Computed values

[HSEsol] SrS3 (strontium trisulfide) in Aea2, No. 41: computed band gap = 1.96 eV
[r2SCAN meta-GGA] Cu7Dy3Si4 in C2/m, No. 12: density = 8.01 g/cm³, energy above competing phases = 39 meV/atom, states at Fermi level = 0.30 per eV per atom
[r2SCAN+rVV10] LiLa(CN2)2 in P21/m: bulk modulus = 84 GPa
[r2SCANh] ordered Ca4Hf0.125Ti0.875N4 in P1, No. 1: volume = 15.8 Å³ per atom
[DFT (PBEsol)] Zr7N8 in P-1, No. 2: net magnetic moment = 0.00 μB per atom
[r2SCAN+U] La2NiIrO6 in P21/c: density = 8.34 g/cm³, energy above competing phases = -4 meV/atom
[r2SCAN meta-GGA] Hf3InN2 in P63/mmc, No. 194: formation energy = -1.40 eV per atom
[r2SCAN meta-GGA] Sc5Sb4S in I4/m, No. 87: bulk modulus = 75 GPa
[r2SCAN meta-GGA] Al4Fe3Mn2 in P-3m1, No. 164: formation energy = -0.23 eV per atom
[r2SCAN meta-GGA] Ba4Sn3O10 in Cmce, (100) surface: surface energy = 0.85 J/m²
[r2SCAN meta-GGA] VTi5C3(11-1) in C2/m, No. 12: surface energy = 2.85 J/m²
[r2SCAN meta-GGA] LiMgPdAl in F-43m, (331) surface: surface energy = 1.14 J/m²
[a fit to the RPA's screening (on r2SCAN's bands)] AlGeTe in R-3m, No. 166: inverse range of the screening = 1.14 Å⁻¹
[r2SCAN with independent particles and HSE06's gap, at long wavelengths] SnCd8Hg3S12 in P1, No. 1, gap: HSE06, wavelength: 589, thickness: 500: long-wave refractive index by independent particles = 2.52, long-wave birefringence by independent particles = 0.060
[r2SCAN meta-GGA] NiWP2 in P63/mmc, No. 194: bulk modulus = 205 GPa
[r2SCAN meta-GGA] GdFe2GeC in Cmcm, (010) surface: surface energy = 1.86 J/m²